Calculated properties

(110)-oriented Au5In surface in P2/m, monoclinic, 11.4 Å thin film / HSE (remark: doubtful: the cells may differ in a second way, such as a distortion that only some of them made, so their differences needn't come from the stated change) / density of electronic states g(E) within roughly 0.2 eV on either side of the Fermi level: 0.221 states/eV per atom
TiNi5Si in P4/mmm, tetragonal, neutral Si-on-Ti antisite defect, 28-atom supercell, referenced to the pure elements / HSE (remark: doubtful: it includes the strain energy of another functional's geometry) / ΔE_f: 0.0 eV
Ba2As in Pnma, orthorhombic, Sn on the As site, 1-in-8 replacement / PET-MAD-S 1.6 (machine-learned potential) / substitutional energy: 0.7 eV
MgBi2F12 in P-1, Cl substituting for F (site 4 of 6), 1 in 24 / r2SCAN+D3(BJ)-ATM / calculated maximum gap around the Fermi energy: 5.558 eV / calculated ε(lowest unoccupied) − ε(highest occupied): 2.120 eV
Ba2CuO4 in I4/mmm / r²SCAN (remark: doubtful: the average over energy may be far from the value at the Fermi level itself, and can even change the other way) / density of electronic states g(E) within roughly 0.4 eV on either side of the Fermi level: 0.538 states/eV per atom
(001)-oriented IrPt surface in I41/amd, tetragonal, 3.9 Å thin film / r2SCAN+SOC / vacuum work function: 5.8 eV
TiMo2Si2C5 in R3m / r2SCAN+SOC / density of electronic states g(E) within roughly 0.4 eV on either side of the Fermi level: 0.366 states/eV per atom
Sc4SbS3 in P63/mmc, hexagonal, Mn on the Sb site, 1-in-6 replacement / SevenNet-0 (machine-learned potential) / substitutional energy: 3.2 eV
(010)-oriented KBr2 surface in C2/m, monoclinic, 4.9 Å thin film / PET-OMat-S (machine-learned potential) / surface energy per unit area: 0.1 J/m²
FeCo5Ni6 in Immm / EAM (force field) / V/N: 11 A^3/atom
ScTiMn4 in F-43m, cubic, Ta on the Sc site, 1-in-4 replacement / MS0 (remark: doubtful: it includes the strain energy of another functional's geometry) / substitutional energy: -0.4 eV
(010)-oriented Sr2Ir2CuSi3 surface in Amm2, orthorhombic, 10.5 Å thin film / LDA / density of electronic states g(E) within roughly 0.2 eV on either side of the Fermi level: 0.570 states/eV per atom
cotunnite HfO2 in Pnma, W substituting for Hf, 1 in 8 / LDA / total spin moment per cell: 2 μB / largest local magnetic moment (spin contribution): 1.336 μB
CuFeSb in R3m, rhombohedral / GGA-PBEsol / a-axis length: 4.060 angstrom / c lattice constant: 19.86 angstrom
(100)-oriented Ag3Br2Cl2 surface in P-1, triclinic, 7.8 Å thin film / vdW-DF2 (remark: doubtful: the gap is so narrow that the bands may be crossed or inverted) / calculated E_g: 0.1 eV
(100)-oriented Ti5Au2Al surface in I4/mmm, tetragonal, 6.0 Å thin film / HSE / vacuum work function: 4.1 eV